Calculated properties

r²SCAN with spin–orbit coupling predicts that Rb2NaNp3O12 (R-3m) has a valence spin splitting of 0.00 meV, a valence spin splitting coefficient α of 0.00 eV Å, a conduction spin splitting of 0.00 meV and a conduction spin splitting coefficient α of 0.00 eV Å.
DFT-r2SCAN predicts that Ca4ReN5 (I4) has a nearest neighbours (Re–N) of 1.79 Å and a nearest neighbours (Ca–N) of 2.33 Å.
DFT-r2SCAN gives Ta6Nb3Pt (P21/m) a states at the Fermi level per eV per atom of its element (Ta 5d) of 0.82, a states at the Fermi level per eV per atom of its element (Nb 4d) of 0.86 and a states at the Fermi level per eV per atom of its element (Pt 5d) of 0.30.
r²SCAN+rVV10 predicts that Zn2SnSe4 (I-4) has a hole mass (in the ab plane) of 0.55 m_e and a hole mass (along c) of 0.73 m_e.
DFT-r2SCAN gives MgRu2Al3 (P4/mmm) a colour CIELAB (L*) of 75, a colour CIELAB (a*) of -2, a colour CIELAB (b*) of 2 and a colour CIELAB (C*) of 3.
DFT-r2SCAN gives CaAuInAl (Cmc21) a mean Bader basin volume (Ca) of 14.1 Å³, a mean Bader basin volume (Au) of 32.1 Å³, a mean Bader basin volume (In) of 25.8 Å³ and a mean Bader basin volume (Al) of 14.7 Å³.
DFT-r2SCAN predicts that ordered K0.5Li0.5VO3 (C2/c) has an electrons per atom (filled shells, K 3p) of 6.0, a band centre from the valence band top (filled shells, K 3p) of -10.78 eV, an electrons per atom (filled shells, V 3d) of 2.9, a band centre from the valence band top (filled shells, V 3d) of -2.90 eV, an electrons per atom (filled shells, O 2p) of 4.8 and a band centre from the valence band top (filled shells, O 2p) of -1.85 eV.
DFT-r2SCAN predicts that Mn2PdAu3 (Cmmm) has an elastic constant (C11) of 179 GPa, an elastic constant (C12) of 101 GPa, an elastic constant (C13) of 131 GPa, an elastic constant (C22) of 175 GPa, an elastic constant (C23) of 121 GPa and an elastic constant (C33) of 167 GPa.
DFT-r2SCAN gives ScZr3Rh12 (P4/mmm) a unscreened plasma energy of free electrons of 5.59 eV, a least unscreened plasma energy over polarisations of 5.34 eV, a lowest plasmon of 9.95 eV, a plasmonic quality −ε1/ε2 at 633 nm of 0.59, a sunlight absorbed by an opaque piece of 35 % and a daylight through a 10 nm film of 25 %.
DFT-r2SCAN gives Hf2V3Ru (R-3m) a resistivity times mean free path along worst axis of 17.6 ×10⁻¹⁶ Ω m².
r²SCAN+rVV10 predicts that C22H44N2O4 (P-1) has an elastic constant (C24) of -16.2 GPa, an elastic constant (C25) of -7.7 GPa, an elastic constant (C26) of 4.9 GPa, an elastic constant (C34) of -13.0 GPa, an elastic constant (C35) of -5.4 GPa and an elastic constant (C36) of 7.1 GPa.
r²SCAN+U predicts that Cs2NaNiF6 (C2/m) has a magnetisation of 0.070 T.
r²SCAN+rVV10 predicts that C10H13Cl3N4Ni (Cc) has an electron effective mass of 31.00 m_e.
r²SCAN+rVV10 shifted to the HSE06 gap gives MgGaAlTe3Se (P1) a theoretical onset above band gap of 0.28 eV, an onset of direct absorption at 10 per μm of 2.97 eV, a direct absorption at 589 nm of 0.00 per μm and an efficiency of an ideal solar cell 0.5 μm thick by direct absorption of 8.5 %.
DFT-r2SCAN gives LiPd2In (I4/mmm) a states at the Fermi level per eV per atom of its element (Pd 4d) of 0.12, a states at the Fermi level per eV per atom of its element (In 5s) of 0.063 and a states at the Fermi level per eV per atom of its element (In 5p) of 0.43.
DFT-r2SCAN predicts that HoAuPb (F-43m) has an elastic constant (C11) of 128 GPa, an elastic constant (C12) of 60.9 GPa and an elastic constant (C44) of 45.6 GPa.
r²SCAN+rVV10 gives Y3Te2S (P-3m1) a formation energy of -1.78 eV/atom.
r²SCAN+rVV10 predicts that HfGeS3 (Pnma) has an elastic constant (C44) of 14.9 GPa, an elastic constant (C55) of 16.0 GPa and an elastic constant (C66) of 29.4 GPa.
r²SCAN+U+rVV10 gives C2H20CuLi2N6O22P6 (P-1) a volume of 9.7 Å³/atom.
DFT-r2SCAN predicts that Rh2IrPt (Pmmm) has a resistivity times mean free path along worst axis of 5.47 ×10⁻¹⁶ Ω m².
r²SCAN+U gives MnIn(BO3)2 (P-1) a mean Bader charge (Mn) of 1.92 e, a mean Bader charge (In) of 2.06 e, a mean Bader charge (B) of 2.42 e and a mean Bader charge (O) of -1.47 e.
DFT-r2SCAN predicts that Hf2Ni3Cu2 (C2/m) has a unscreened plasma energy of free electrons of 3.73 eV, a least unscreened plasma energy over polarisations of 2.96 eV, a lowest plasmon of 14.83 eV, a plasmonic quality −ε1/ε2 at 633 nm of 0.29, a sunlight absorbed by an opaque piece of 38 % and a daylight through a 10 nm film of 25 %.
DFT-r2SCAN predicts that Cu3GeO4 (Cm) has a shear modulus of 30.4 GPa, a Young's modulus of 82.6 GPa, a Poisson ratio of 0.36, a density of 5.83 g/cm³, a hydrostatic bulk modulus of 81.4 GPa and a universal anisotropy index of 2.6.
r²SCAN shifted to the HSE06 gap predicts that Cs2Pa3IrO12 (C2/m) has a refractive index at long wavelengths of 2.25, an electronic permittivity of 5.05, a refractive index at 589 nm of 2.31, a birefringence at long wavelengths of 0.206, a birefringence at 589 nm of 0.449 and an onset of direct absorption at 1 per μm of 1.21 eV.
r²SCAN+rVV10 predicts that La4GeBiTe2 (P2/m) has a states at the Fermi level of 0.30 per eV per atom.
HSE06 with spin–orbit coupling predicts that AgCuHgSnSe4 (I-4) has an electron effective mass of 0.05 m_e.
DFT-r2SCAN gives FeNi12Ga3 (P4/mmm) (remark: metallic, and in good metals electrons carry most of the heat) a bulk over shear modulus of 2.10, a longitudinal sound speed of 6.06 km/s, a transverse sound speed of 3.27 km/s, a mean sound speed of 3.65 km/s, a Debye temperature of 488 K and a minimum lattice thermal conductivity of 1.4 W/(m K).
r²SCAN+rVV10 gives Ta4Pt3S16 (C2/m) a plasma frequency of 0.93 eV, a rms Fermi velocity of 2.55 ×10⁵ m/s, a resistivity times mean free path of 159 ×10⁻¹⁶ Ω m², a lowest plasma frequency of 0.29 eV, a highest plasma frequency of 1.43 eV and a resistivity times mean free path along best axis of 73.8 ×10⁻¹⁶ Ω m².
DFT-HSE06 gives FrH2Cl3 (C2/c) a theoretical band gap of 6.56 eV.
r²SCAN+rVV10 predicts that KDyS2 (R-3m) has a mean Bader basin volume (K) of 20.6 Å³, a mean Bader basin volume (Dy) of 15.7 Å³ and a mean Bader basin volume (S) of 32.6 Å³.
r²SCAN+rVV10 predicts that CsYbAlTe3 (Cmcm) has a plasma frequency of 0.80 eV, a rms Fermi velocity of 1.57 ×10⁵ m/s, a resistivity times mean free path of 216 ×10⁻¹⁶ Ω m², a lowest plasma frequency of 0.12 eV, a highest plasma frequency of 1.27 eV and a resistivity times mean free path along best axis of 91.2 ×10⁻¹⁶ Ω m².
DFT-r2SCAN gives Ba2Mg(OH)6 (P21/c) an electron density of states mass of 0.45 m_e, an effective density of conduction states at 300 K of 7.5e+18 per cm³, a distance to the next conduction band of 0.63 eV, a hole mass of 5.0 m_e, a hole density of states mass of 8.1 m_e and an effective density of valence states at 300 K of 5.7e+20 per cm³.